Calculated properties

| formula | case | method | remark | result |
|---|---|---|---|---|
| amorphous In-Ga-Zn-O (In:Ga:Zn = 1:3:2) | Ga atom (with a share of the trapped electrons; neighbours O at 1.84, 1.89 and 1.91 Å; nearest metal In at 2.70 Å; 1.37 Å from the defect) at an O vacancy holding one H (charge -1; as H on metal; the missing O was bonded to 3 Ga; nearest metals Ga at 1.4 Å, In at 2.1 Å, Zn at 2.4 Å, Ga at 3.3 Å and Ga at 3.4 Å) | r²SCAN ΔSCF | not checked against measurements; a learned potential made the glass; metals trap two of the electrons, and in HSE06 such forms are almost never as stable as charge +1; without the cell's charged background, about 0.2 eV higher per unit of positive charge | XPS chemical shift ΔE$_b$ of the Ga 2p level relative to its mean in the defect-free film -0.62 eV |
| slab of GaN with SiO$_2$-covered polar faces | Ga atom (bonded to 3 N at 1.87 to 1.88 Å; 2.4 Å from the defect's centre; 5.7 Å into the GaN from the interface at the Ga face (0001) of GaN) (the lower in binding energy of 2 such) at an N vacancy (charge +3; 5.9 Å into the GaN from the interface at the N face (000-1) of GaN) in a stack | r²SCAN ΔSCF on HSE06 geometries | atoms' shifts narrowly missed their lab check; one small model of the interface; not converged with the cell's size | Ga 2p core-level shift relative to the same atom in the defect-free structure 1.66 eV |
| amorphous In-Ga-Zn-O (In:Ga:Zn = 5:1:3) | Ga atom (neighbours O at 1.83, 1.83, 1.84 and 1.86 Å; nearest metal Zn at 3.20 Å), defect-free, quenched sample 2 | LAK ΔSCF on r²SCAN geometries | not checked against measurements; a learned potential made the glass | XPS chemical shift ΔE$_b$ of the Ga 2p level relative to its mean in the defect-free film -0.53 eV |
| amorphous-phase InGaZnO$_4$ | Ga atom (with a share of the trapped electrons; neighbours O at 1.86, 1.89 and 1.91 Å; nearest metal Ga at 2.71 Å; 1.53 Å from the defect) at an O vacancy (charge 0; the missing O was bonded to 1 In, 2 Ga and 1 Zn; nearest metals Ga at 1.5 Å, Ga at 1.7 Å, Zn at 2.2 Å, In at 2.4 Å and Ga at 3.5 Å) | r²SCAN ΔSCF | not checked against measurements; a learned potential made the glass | XPS chemical shift ΔE$_b$ of the Ga 2p level relative to its mean in the defect-free film -0.51 eV |